According to DFT-r2SCAN, the C_i defect in quartz (silicon(IV) oxide) (P3221) (net spin 1 μB at charge -1 and 0 μB at charge -2) (remark: such values missed their lab check) has a Franck–Condon shift dFC in charge state -1, from the geometry of charge state -2 of 1.33 eV, a mean number of phonons emitted (Huang–Rhys factor) on relaxing in charge state -1 from the charge -2 geometry of 24, an accepting-mode phonon energy ħΩ for charge state -1, along the -1/-2 configuration coordinate of 46 meV, a Franck–Condon shift dFC in charge state -2, from the geometry of charge state -1 of 1.34 eV, a mean number of phonons emitted (Huang–Rhys factor) on relaxing in charge state -2 from the charge -1 geometry of 23 and an accepting-mode phonon energy ħΩ for charge state -2, along the -1/-2 configuration coordinate of 50 meV.
At the DFT-HSE06 level, an O atom (bonded to 1 C at 1.47 Å and 1 Si at 1.65 Å with an angle of 128°; 1.2 Å into the amorphous SiO2 from the interface) in a stack of SiO2/4H-SiC(1-100) interface (remark: one small model of the interface) shows an O IAO charge (ground state) of -0.66 e.
According to PBE0-D3(BJ)//ωB97X-D3(BJ), the gas-phase reaction HfCp2Cl2 + SiH(OSiH3)3 → HfHCp2Cl + SiCl(OSiH3)3 (second reactant: a molecular model of a hydride; surface modeled: silica) (remark: not checked against measurements) has a heat of reaction ΔH at 298 K of 64.3 kJ/mol.
At the r2SCAN+rVV10 level, an isolated slab with 6 metal-atom layers built from bulk antipolar Pbca HfO2 in the (100) orientation (indexed on a 10.0 × 5.2 × 5.0 Å cell, with 2 H2O taken up on each face per 26 Å² cell) (remark: not checked against measurements) shows an average cation Bader charge in cation layer 1 from the surface (averaged over both surfaces) of 2.66 e, an average cation Bader charge in cation layer 2 from the surface (averaged over both surfaces) of 2.66 e and an average cation Bader charge in cation layer 3 from the surface (averaged over both surfaces) of 2.66 e.
At the scalar-relativistic r2SCAN level, an isolated pair of neutral H and Zn atoms (lowest electronic state found, spin-unrestricted) shows a 2M_S at R = 1.2 Å of 1, a 2M_S at R = 1.3 Å of 1 and a 2M_S at R = 1.4 Å of 1.
According to PBE0-D3(BJ), the gas-phase reaction TeBr2 + NH3 → TeBr(NH2) + HBr (remark: not checked against measurements) has a heat of reaction at 298 K (ΔH, negative if exothermic) of 59.1 kJ/mol and an entropy change of the reaction at 298 K and 1 bar of -2 J/(mol K).
At the r2SCAN + T-matrix and Boltzmann transport level, the W_Al defect in 2H-aluminium nitride (charge +1, 2 unpaired electrons, no free-carrier scattering, 1e20 defects/cm³, averaged over directions) (remark: this method missed its lab check on dopants that give free carriers; the defect's scattering is probably a little low; leaves out scattering by the defect's spin or reorientation) shows a lattice thermal conductivity at 300 K with defect scattering from force-constant changes only of 204 W/(m·K).
According to r2SCAN+rVV10, the reaction Sr-O + H2O → Sr-OH + H-O of one molecule with one Sr-O bond in amorphous SrTiO3 (at one 2.65 Å bond picked as typical, with the attacked Sr bonded to 7 O, and the leaving O to 1 Ti and 3 Sr at angles of 101°, 116° and 125° to the bond, in the product) (remark: a learned potential made the glass; other bonds change too) has a Bader charge on Sr at the site of attack of 1.65 e, a q_Bader(leaving O) of -1.35 e, a QTAIM charge of the molecule's O atom of -1.35 e and a net Bader charge on the transferring H of 0.56 e.
According to PBEsol on r2SCAN+rVV10 geometries, the perovskite compound BaSnO3 ((001) film at -1% biaxial strain, space group P4/mmm, pseudocubic axes a ≤ b) (remark: not checked against measurements; functionals give different space groups) has an average Born effective charge of Ba along the a axis of 2.78 e, an average Z*bb(Ba) of 2.78 e, an average Born effective charge of Ba along the c axis of 2.78 e, an average Born effective charge of Sn along the a axis of 4.41 e, an average Z*bb(Sn) of 4.41 e and an average Born effective charge of Sn along the c axis of 4.45 e.
According to DFT-r2SCAN, a free-standing (100) nanofilm (thickness 0.63 nm) of molybdenum (Mo) (Im-3m) (4 atomic layers, with 10.1 Cl atoms/nm² adsorbed in an ordered layer on the top face, 300 K, current along [001], by projection on atomic spheres) (remark: the adsorbed atoms are so close that they probably repel and overlap) has a proportion of the total ballistic conductance G_bal in the chlorine adlayer of 1.8 %, a layer-resolved ballistic conductance fraction (layer 1 from the top) of 19.5 %, a layer-resolved ballistic conductance fraction (layer 2 from the top) of 17.8 %, a layer-resolved ballistic conductance fraction (layer 3 from the top) of 14.9 % and a layer-resolved ballistic conductance fraction (layer 4 from the top) of 45.9 %.
According to ωB97M-V/SMD//B3LYP-D4 with no outer waters, Ti(OH)4(H2O)⁻ (aq) (trigonal bipyramidal, doublet) has a net atomic charge of titanium from intrinsic atomic orbitals of 1.32 e, a mean IAO partial charge on the OH ligands of -0.61 e, a sum of IAO atomic charges over the coordinated water molecule of 0.12 e, a most positive H atomic charge (IAO) of 0.427 e and an unpaired spin population on the Ti atom of 0.97.
At the r2SCAN-D4//ωB97X-D3(BJ) level, the gas-phase dissociative ionization e⁻ + Ga(vinyl)2 → Ga(vinyl)⁺ + C2H3 + 2 e⁻ (remark: not checked against measurements) shows a thermodynamic threshold (T = 0 K) of 9.51 eV.
According to r2SCAN+rVV10, t-phase HfO2 (space group P42/nmc) with 6.25 cation% Sn (clamped to the polar phase's (001) plane at -2% biaxial strain, in its own lowest orientation, one quasi-random Hf30Sn2O64 cell) (remark: not checked against measurements; the tetragonal cell is distorted, and is tetragonal only on average) has a shortest lattice parameter of the pseudocubic cell of 4.915 angstrom, a middle pseudocubic lattice parameter of 5.130 angstrom and a pseudocubic long-axis length of 5.252 angstrom.
According to DFT-r2SCAN, a Zn atom (bonded to 4 O at 1.91 to 2.07 Å) in amorphous In-Ga-Zn-O (In:Ga:Zn = 3:1:2) (defect-free, quenched sample 2) (remark: such values missed their lab check; a learned potential made the glass) has a C_Q(⁶⁷Zn) of -26.7 MHz and an electric field gradient asymmetry parameter of 0.62.
According to DFT-r2SCAN, Al-terminated D022 Al3Ti(101) with a flat, clean surface (cut with its top layer 0.87 Å above the next (Al) layer, termination variant 1, primitive surface cell) (remark: not checked against measurements) has an interband reflection probability of electrons of 0.08.
At the HSE06-D3(BJ) on r2SCAN+rVV10 geometries level, one He atom on free-standing graphene with a single C vacancy (remark: r2SCAN+rVV10 missed its lab check on the few such cases measured) shows a physical adsorption energy (negative = energetically favorable) of -0.019 eV.